First-principles data

## tetragonal BaAuAl$_2$Ge (I4mm)
r²SCAN results
E$_f$: -0.6 eV atom⁻¹

## monoclinic Ca$_2$Cu$_2$Si (C2/c)
LDA results
remark: doubtful: it includes the strain energy of another functional's geometry
E$_f$: -0.3 eV atom⁻¹

## monoclinic PdTa$_2$S$_4$Te$_2$ (C2/m)
r2SCAN+D3(BJ) results
E$_f$: -0.8 eV atom⁻¹

## monoclinic FePt$_3$Ga (C2/c)
r²SCAN results
E$_f$: -0.4 eV atom⁻¹

## ScNiSn (P-62m)
BEEF-vdW results
remark: doubtful: it includes the strain energy of another functional's geometry
E$_f$: -0.6 eV atom⁻¹

## triclinic In$_2$SiS$_3$ (P$\bar{1}$)
HSE06 results
remark: doubtful: it includes the strain energy of another functional's geometry
E$_f$: -0.5 eV atom⁻¹

## Cu6BiSbTe8 (Amm2)
AM05 results
remark: doubtful: it includes the strain energy of another functional's geometry
E$_f$: 0.0 eV atom⁻¹

## In4SSeTe4 (Cm, No. 8)
LDA results
remark: doubtful: it includes the strain energy of another functional's geometry
E$_f$: -0.3 eV atom⁻¹

## monoclinic ScAg$_3$P$_2$O$_8$ (C2/m)
SevenNet-l3i5 (machine-learned potential) results
E$_f$: -1.8 eV atom⁻¹

## orthorhombic Sr$_2$OTe (Cmcm)
r²SCAN results
E$_f$: -2.4 eV atom⁻¹

## tetragonal CsKHgTe (P4$_2$22)
MACE-MPA-0 (machine-learned potential) results
E$_f$: -0.8 eV atom⁻¹

## In6NP4As (R3)
PET-OMAD-S (machine-learned potential) results
E$_f$: -0.1 eV atom⁻¹

## monoclinic Ba$_2$Ag$_2$Cu$_2$SeS$_3$ (Cm)
LDA results
E$_f$: -1.0 eV atom⁻¹

## tetragonal Sr$_2$Pd$_5$AuGa$_2$ (P4mm)
LDA results
remark: doubtful: it includes the strain energy of another functional's geometry
E$_f$: -0.6 eV atom⁻¹

## monoclinic Cu$_4$Mg$_2$TiSnS$_2$Te$_6$ (Cm)
HSE06 results
E$_f$: -0.6 eV atom⁻¹

## monoclinic MgBe$_2$S$_3$ (Cc)
PBEsol results
E$_f$: -1.2 eV atom⁻¹

## Sr2Pd3Au3Ga2 (C2/m)
PBEsol results
E$_f$: -0.6 eV atom⁻¹

## FeCoNi6B4 (Amm2)
PET-OMat-S (machine-learned potential) results
E$_f$: -0.3 eV atom⁻¹

## trigonal BaIrSbO$_6$ (P312)
vdW-DF-cx results
remark: doubtful: it includes the strain energy of another functional's geometry
E$_f$: -1.7 eV atom⁻¹

## hexagonal Au$_2$Sn$_3$ (P6$_3$/mmc)
SG4 results
E$_f$: -0.2 eV atom⁻¹

## AlNbO4 (I41md)
SevenNet-0 (machine-learned potential) results
E$_f$: -2.7 eV atom⁻¹

## tetragonal CaLa$_4$N$_4$ (I4/m)
HSE06 results
remark: doubtful: it includes the strain energy of another functional's geometry
E$_f$: -1.2 eV atom⁻¹

## orthorhombic IrAl$_3$ (Cmcm)
MS-B86bl results
remark: doubtful: it includes the strain energy of another functional's geometry
E$_f$: -0.6 eV atom⁻¹

## triclinic SrInBF$_6$ (P1)
rVV10 results
E$_f$: -3.0 eV atom⁻¹